Calculations on a (001)-oriented surface of TaNb2 [I4/mmm] (9.8 Å thick film) with MACE-MPA-0 (machine-learned potential) yield a surface energy γ of 2.17 J/m2.
With r2SCAN, we obtain for the (10-10) surface of Zr3Ru2NiGa3 [P-62m] (6.1 Å film) a surface energy γ of 2.10 J/m2.
With PBEsol+D3(BJ), we obtain for a (100)-oriented surface of HgGeSe [Pmn21] (9.7 Å thick film) (remark: doubtful: it includes the strain energy of another functional's geometry) a surface energy γ of 0.51 J/m2.
Calculations on a (100)-oriented surface of FePd3Cu [Cmcm] (5.8 Å thick film) with HISS (remark: doubtful: it includes the strain energy of another functional's geometry) yield a surface energy γ of 1.44 J/m2.
Calculations on a (100)-oriented surface of CaMnIrGe2 [I-4m2] (6.0 Å thick film) with HISS (remark: doubtful: it includes the strain energy of another functional's geometry) yield a surface energy γ of 1.26 J/m2.
With HSE06, we obtain for a (11-20)-oriented surface of CaScCu2Ga2 [P-3m1] (6.4 Å thick film) (remark: doubtful: it includes the strain energy of another functional's geometry) a surface energy γ of 1.43 J/m2.
With LDA, we obtain for a (110)-oriented surface of MoFe2Al [Fm-3m] (8.2 Å thick film) (remark: not the ground state; doubtful: it includes the strain energy of another functional's geometry) a surface energy γ of 2.77 J/m2.
Calculations on the (100) surface of CsLiMgS2 [I-4m2] (6.2 Å film) with r2SCAN yield a surface energy γ of 0.69 J/m2.
Calculations on the (111) surface of antifluorite Mg2Ge [Fm-3m] (3.7 Å film) with LDA (remark: doubtful: it includes the strain energy of another functional's geometry) yield a surface energy γ of 0.77 J/m2.
With PBEsol, we obtain for a (0001)-oriented surface of Ti2Ni2Zn3 [R-3m] (12.4 Å thick film) a surface energy γ of 1.37 J/m2.
Calculations on a (001)-oriented surface of La3Pt2Si4 [C2/m] (8.3 Å thick film) with r2SCAN yield a surface energy γ of 1.18 J/m2.
Calculations on a (100)-oriented surface of matlockite-type BaFI [P4/nmm] (11.5 Å thick film) with BLYP (remark: doubtful: it includes the strain energy of another functional's geometry) yield a surface energy γ of 0.18 J/m2.